* AlGa3In2P6 (space group No. 8): PET-OMAD-S (machine-learned potential) volume per atom 21.9 A^3/atom
* BaGeP2 (space group No. 122), neutral Ge-site vacancy, 32-atom host supercell, chemical potentials taken from the elemental phases: PBEsol energy of formation 2.40 eV
* HfTiF6 (space group Fm-3m), O substituting for F, 4.17% O: r2SCAN (remark: doubtful: the run may have ended in a false, metastable or unconverged electronic or spin state) density of states within about 0.4 eV of the Fermi energy 0.266 states/eV per atom, degree of spin polarisation around E_F 99.51 %
* ordered Si0.5Sn0.375Ge0.125 (space group No. 215): PET-OMat-S (machine-learned potential) heat of formation 0.14 eV/atom
* Heusler Co2MnGa (space group Fm-3m), Bi substituting for Co, 1 in 16: SOGGA density of states within about 0.4 eV of the Fermi energy 0.684 states/eV per atom, degree of spin polarisation around E_F 29.32 %, total spin moment per cell 36.69 μ_B, max. atomic spin moment m_s 2.909 μ_B
* InN6Sc2Y3 (space group No. 12), (1 0 0) face, film thickness 10.0 Å: HSE06 calculated smallest direct gap 1.694 eV
* Cd2HgSe2Te (space group No. 8), (0 1 0) face, film thickness 8.8 Å: HISS calculated smallest direct gap 2.158 eV
* ordered HgS0.75Te0.25 (space group No. 31): PET-OMat-S (machine-learned potential) isotropic shear modulus μ (Hill approximation) 13.63 GPa, Hill Young's modulus E_H 37.08 GPa, maximum zone-centre phonon frequency ω_max of the modelled cell 247.9 1/cm, ν_H 0.360, longitudinal acoustic velocity (polycrystalline average) 2.929 km s⁻¹, polycrystalline shear wave velocity 1.369 km s⁻¹
* MnPd8V2, (100)-cut slab, thickness ≈ 13 Å, indices referred to the ordered cell, Au substituted for the outermost Pd: PBEsol+DMFT largest lasting magnetic moment of any d shell in the paramagnetic regime 3.977 μ_B, maximum instantaneous local moment of a d shell 4.062 μ_B
* wurtzite gallium(III) arsenide, Rh-for-Ga substitution, sublattice concentration 1/24: MACE-MPA-0 (machine-learned potential) ΔE_sub 1.25 eV
* CaIrP (space group No. 109): SevenNet-l3i5 (machine-learned potential) C44 22.15 GPa, ν_H 0.399, longitudinal acoustic velocity (polycrystalline average) 4.413 km s⁻¹, polycrystalline shear wave velocity 1.811 km s⁻¹, elastic Debye temperature θ_D 226.4 K
* InNY2 (space group No. 166), P-for-N substitution, sublattice concentration 1/7: r2SCAN ΔE_sub 0.82 eV
* PtS8Sn2V (space group No. 8), two-dimensional crystal, 1-layer-thick film: rVV10 (remark: doubtful) IP 5.98 eV
* two-layer pseudowollastonite (calcium metasilicate), Fe-for-Si substitution (site 1 of 2), sublattice concentration 1/6: r2SCAN calculated electronic gap between occupied and empty levels 1.349 eV
* Pb3Se2Te (space group No. 10), neutral Se-site vacancy (site 3 of 3), 24-atom host supercell, chemical potentials taken from the elemental phases: PBEsol energy of formation 2.09 eV
* C2Hf3N2Zr (space group No. 12), neutral Hf-site vacancy (next to 2 C and 4 N), 32 atoms per supercell: r2SCAN+D3(BJ) density of states within about 0.4 eV of the Fermi energy 0.161 states/eV per atom
* MnPt2Zn8 (space group No. 71), (0 1 0) face, film thickness 3.5 Å: HSE06 (remark: not the ground state) net magnetic moment μ 0.42 Bohr magnetons per atom
* Cs2SnCl3Br (space group I4mm), (100) surface, 5.5 Å film: MACE-MPA-0 (machine-learned potential) γ_surf 0.10 J m⁻²
* A15 Mo3Sn, Ir-for-Sn substitution, sublattice concentration 1/8: optB88-vdW (remark: doubtful: it includes the strain energy of another functional's geometry) ΔE_sub -1.05 eV
* CsCuS (space group Cmcm), neutral Cu vacancy, 36-atom cell: HSE06 (remark: doubtful: the k-mesh, or the interpolation on it, may be too coarse) calculated maximum bandgap in the neighbourhood of the Fermi energy 2.644 eV
* Sr4PdAu3 (space group Pmm2): MACE-MPA-0 (machine-learned potential) volume per atom 29.8 A^3/atom
* CoMoNb2 (space group No. 225), (1 1 0) face, film thickness 6.6 Å: PBEsol γ_surf 2.62 J m⁻²
* FrYO2 (space group P63/mmc), (11-20) surface, 7.1 Å film: HSE06 IP 3.63 eV
* Mg7YZn5 (space group No. 5), Ga-for-Zn substitution (12-fold site), sublattice concentration 1/10: PET-OMat-S (machine-learned potential) ΔE_sub -0.16 eV